r2SCAN+SOC predicts that a neutral barium-site vacancy (13-fold site) in orthorhombic Ba7Al4Ge9 (Fmm2) (40-atom cell, from the pure elements) has an energy of formation of 2.52 eV.
MACE-MPA-0 (machine-learned potential) predicts that orthorhombic ordered HfAl0.5Ga2.5 (Cmmm) has a K_0 of 106 GPa.
LDA+U gives a freestanding sheet of monoclinic vanadia (V2O5) (P21/c) (1 layer) an ionization potential (IP) of 8.89 eV.
HSE gives a monoclinic HgZn2SSe2(010) slab (Cm) (6.0 Å film) a mean NN distance of 2.380 Å, a film thickness measured between the outermost atomic centers of 4.606 Å and a minimum distance between any two atoms of 2.270 Å.
HISS predicts that tetragonal LaAgF4 (P4/mmm) has a calculated smallest direct gap of 5.853 eV.
HSEsol+SOC gives a tetragonal Ba2LaAu(110) slab (P4mm) (11.1 Å film) a DOS within ~0.2 eV of E_F of 1.008 states/eV per atom.
GGA-PBEsol predicts that bromine-site chlorine (site 3 of 4) in rhombohedral Sc7CBr12 (R3) (1 in 24) has a substitutional energy of -0.39 eV.
r²SCAN predicts that monoclinic CsSnFBr2 (P21/m) has an electron effective mass of 0.55 m_0.
PET-OMat-S (machine-learned potential) predicts that a cubic TiRuRhZn(110) slab (F-43m) (6.4 Å film) has an E_surf of 1.94 J/m^2.
r²SCAN predicts that the (110) surface of Cs2CrF6 (Fm-3m) (12.6 Å film) has a net magnetization of 0.22 μB/atom.
r²SCAN predicts that the (110) surface of LaCu2F6 (C2/m) (14.7 Å film) has a DOS within ~0.2 eV of E_F of 0.407 states/eV per atom, a spin polarization near E_F of -100 % and a maximum spin magnetic moment on a single atom of 0.464 μB.
HSE predicts that monoclinic K2Li2HfSe4 (C2/m) has a calculated max. energy gap near E_F of 1.869 eV and a calculated E_gap (HOMO-LUMO) of 1.869 eV.
r2SCAN+D3(BJ) predicts that rhombohedral Cu2TeBr6 (R-3) has a V/N of 28.0 Å³/atom.
HSE gives rhombohedral Hf2Mn3Ge (R-3m) a DOS within ~0.4 eV of E_F of 0.550 states/eV per atom, a spin polarization near E_F of -33.60 % and a maximum spin magnetic moment on a single atom of 3.271 μB.
r²SCAN gives a neutral Mo vacancy in Mo3Co2N (P4132) (24-atom cell) an average nearest-neighbor outward relaxation at the defect site of -0.027 Å and a maximum atomic displacement in the host lattice of 0.132 Å.
HSE predicts that a rhombohedral La2FeSnO6(11-20) slab (R-3) (11.6 Å film) (remark: not the ground state; doubtful) has an electron affinity (EA) of 3.09 eV.
PBEsol+DMFT gives L12 Fe3Ga a maximum PM-phase persistent d-shell moment of 1.655 μB and a maximum short-time (τ = 0) d-shell moment of 2.259 μB.
r²SCAN predicts that a monoclinic Zr2S3(010) slab (C2/m) (5.4 Å film) has a mean NN distance of 2.527 Å, a film thickness measured between the outermost atomic centers of 3.728 Å and a minimum distance between any two atoms of 2.507 Å.
PET-OMat-S (machine-learned potential) predicts that trigonal BaSn2Te3 (P-3m1) has a lowest zone-center optical phonon frequency (negative if imaginary) of 21.23 1/cm.
LDA gives a neutral As vacancy in Zr4AlAs (P4/mcc) (24-atom cell, from the pure elements) (remark: doubtful: it includes the strain energy of another functional's geometry) an energy of formation of 3.78 eV.
LDA predicts that a tetragonal CoSn4(100) slab (P4/nbm) (6.2 Å film) has a WF of 4.61 eV.
LDA gives In3Ti2SnO6 (C2/m) a DOS within ~0.4 eV of E_F of 0.451 states/eV per atom, a spin polarization near E_F of 18.93 % and a maximum spin magnetic moment on a single atom of 0.664 μB.
HSE predicts that oxygen-site sulfur (site 3 of 3) in monoclinic Hf3VO8 (C2/m) (1 in 32) has a calculated max. energy gap near E_F of 2.765 eV, a calculated E_gap (HOMO-LUMO) of 2.765 eV, a total spin magnetic moment of the cell of 4 μB and a maximum spin magnetic moment on a single atom of 0.872 μB.
HSE gives aluminum-site gallium (next to 4 Rh and 4 Ru) in tetragonal RuRhCoAl3 (P4mm) (1 in 12) a DOS within ~0.4 eV of E_F of 0.207 states/eV per atom.
PBEsol+DMFT predicts that FeCoPt (Cmcm) has a maximum PM-phase persistent d-shell moment of 2.596 μB and a maximum short-time (τ = 0) d-shell moment of 2.811 μB.
HSE06+D3(BJ) predicts that As substituting for S (site 1 of 3) in HfSn2S6 (P-3m1) (1 in 24) has a calculated max. energy gap near E_F of 0.711 eV, a calculated E_gap (HOMO-LUMO) of 0.000 eV, a total spin magnetic moment of the cell of 1 μB and a maximum spin magnetic moment on a single atom of 0.293 μB.
PET-MAD-S 1.6 (machine-learned potential) gives monoclinic Sc2BiTe (C2/m) an arithmetic mean of the Voigt and Reuss shear moduli of 33.24 GPa, an E_Hill of 84.00 GPa, a Voigt-Reuss-Hill Poisson ratio ν_VRH of 0.263, a longitudinal acoustic velocity (polycrystalline average) of 3.924 km/s, a shear sound speed (polycrystalline) of 2.224 km/s and a Debye temperature derived from elastic moduli of 247.4 K.
r²SCAN predicts that a neutral copper interstitial in monoclinic ordered CdS0.2Te0.8 (Cm) (30-atom cell) has a maximum atomic displacement in the host lattice of 0.204 Å.
MACE-MPA-0 (machine-learned potential) predicts that a monoclinic WSb2S(010) slab (C2/m) (4.8 Å film) has an E_surf of 0.57 J/m^2.
HSEsol predicts that K2TlInAu4I8 (P222) has a calculated energy gap of 3.36 eV.
r²SCAN gives trigonal LaMnSbO6 (P312) a formation energy of -2.43 eV per atom.
LDA predicts that a (001) film of Ti3In (about 10 Å thick ({10-10} on the underlying hexagonal axes), with Tl for the outermost In) has a DOS within ~0.2 eV of E_F of 1.138 states/eV per atom.